Calculated properties

InAu3Sb2 (I4/mmm) by r2SCAN+SOC -> calculated band gap 0.00 eV
Ir4Ni (R-3m), (0001) surface, 10.7 Å film by r2SCAN meta-GGA -> work function 5.53 eV
TaNiO4 (I4_1md), (110) surface, 11.6 Å thick film by r2SCAN+rVV10 -> surface energy 1.36 J/m2
RhBaTeO6 (P312), (11-20) surface, 10.5 Å thick film by DFT (PBEsol) -> largest spin moment on one atom 0.000 μB
BaTeI (C2/m), I_Te^{×} defect, 30 atoms per supercell by r2SCAN meta-GGA -> largest shift of a host atom 0.541 Å
Ti2VO6 (P42/mnm), neutral Ti-on-V antisite, 36-atom cell by HSE06 hybrid DFT (remark: doubtful) -> calculated widest gap near the Fermi level 2.230 eV
Ag2CuAl2 (Imm2), neutral Cu-on-Ag antisite (next to 6 Ag, 2 Al and 4 Cu), 35-atom cell, from the pure elements by r2SCAN+SOC (remark: doubtful: it includes the strain energy of another functional's geometry) -> defect formation energy 0.17 eV
La2NiGa6 (Fm-3m), (111) surface, 10.2 Å film by r2SCAN+rVV10 -> surface energy 1.39 J/m2
L12 Ru3Nb, Si_Ru defect, substituted fraction x = 1/24 by r2SCAN meta-GGA -> lattice constant a 3.868 Å, mean distance from the doped site to its 12 nearest neighbours 2.742 Å, change in volume per atom -0.272 %
Al2Ni3PdHf2 (P3m1), Ni_Al^{×} defect (next to 6 Ni), 32 atoms per supercell by DFT (PBEsol) -> density of states within about 0.4 eV of the Fermi level 0.593 states/eV per atom
Hg2GeSe4 (I-4), Ga_Hg defect (site 2 of 2), substituted fraction x = 1/10 by HSE06 hybrid DFT (remark: doubtful: the k-mesh, or the interpolation on it, may be too coarse) -> calculated widest gap near the Fermi level 1.241 eV; vs measured: undoped Hg2GeSe4 (low-temperature tetragonal, I-4): band gap = 1.17 eV
Nb4SiC2 (Cmcm), V_Nb^{×} defect (16-fold site), relative to the pure elements, supercell of 42 atoms by r2SCAN meta-GGA -> defect formation energy 3.07 eV